We ran B3LYP-D4/C-PCM on the transition state in the aqueous cleavage of the Si-O bond of Si(CH3)3-OSiH3 (a cluster model of a low-k organosilicate) by HF with H3PO4 (3 further explicit waters, etchant at 1 mol/L, its parts already together, direct path with no adduct; at this point: Si-F forms, Si-O breaks and 4 H transfers) and found that its internuclear distance of the scissile Si–O bond to the leaving group is 1.894 Å, its imaginary frequency magnitude is 155 cm-1, its incipient Si–F bond length is 1.987 Å and its bond angle between the attacking and departing groups is 175 °. When the intermediate in the aqueous cleavage of the Si-O bond of Si(OH)2-O in the ring Si(OH)2O(Si(OH)2O)2 (a cluster model of strained SiO2) by water (3 further explicit waters, in pure water, associative path; at this point: adduct) is calculated with B3LYP-D4/C-PCM, the internuclear distance of the scissile Si–O bond to the leaving group is 1.696 Å. We ran B3LYP-D4/C-PCM on the third transition state in the aqueous cleavage of the Si-O bond of Si(OH)F2-OSi(OH)3 (a cluster model of SiO2) by HF2⁻ with NH4⁺ (3 further explicit waters, etchant at 1 mol/L, its parts already together, associative path; at this point: H transfer) and found that its internuclear distance of the scissile Si–O bond to the leaving group is 1.871 Å and its imaginary frequency magnitude is 553 cm-1. When the first-formed intermediate in the aqueous reaction of HF<sub>2</sub>⁻ with the SiO<sub>2</sub> model cluster Si(OH)F<sub>2</sub>-OSiH<sub>3</sub> that breaks the silicon–oxygen bond (3 further explicit waters, etchant at 1 mol/L, associative path; at this point: adduct) is calculated with B3LYP-D4/C-PCM, the internuclear distance of the scissile Si–O bond to the leaving group is 1.678 Å. When the first intermediate in the aqueous cleavage of the Si-O bond of Si(OH)2F-OSiH3 (a cluster model of SiO2) by two HF (3 further explicit waters, etchant at 1 mol/L, its parts already together, associative path; at this point: adduct) is calculated with B3LYP-D4/C-PCM, the internuclear distance of the scissile Si–O bond to the leaving group is 1.642 Å. When the first transition state for cleavage of the Si–O bond in the SiO<sub>2</sub> cluster model Si(OSiH<sub>3</sub>)F<sub>2</sub>-OSiH<sub>3</sub> by H<sub>2</sub>F<sub>3</sub>⁻ in aqueous solution (3 further explicit waters, etchant at 1 mol/L, associative path; at this point: Si-F forms and H transfer) is calculated with B3LYP-D4/C-PCM, the internuclear distance of the scissile Si–O bond to the leaving group is 1.608 Å, the imaginary frequency magnitude is 163 cm-1, the incipient Si–F bond length is 2.378 Å and the bond angle between the attacking and departing groups is 80 °. When the first intermediate species in the splitting of the Si–O linkage of Si(OSiH<sub>3</sub>)(OH)<sub>2</sub>–OSiH<sub>3</sub> (a molecular cluster model of SiO<sub>2</sub>) by HF attack in water (3 further explicit waters, etchant at 1 mol/L, associative path; at this point: adduct) is calculated with B3LYP-D4/C-PCM, the internuclear distance of the scissile Si–O bond to the leaving group is 1.668 Å, the d(Si–F) of the new bond is 1.746 Å and the angle subtended at the central atom by the added group and the leaving group is 90 °. When the third intermediate in the aqueous cleavage of the Si-O bond of Si(OSi(OH)3)2F-OSi(OH)3 (a cluster model of SiO2) by water (3 further explicit waters, in pure water, associative path; at this point: adduct) is calculated with B3LYP-D4/C-PCM, the internuclear distance of the scissile Si–O bond to the leaving group is 2.008 Å.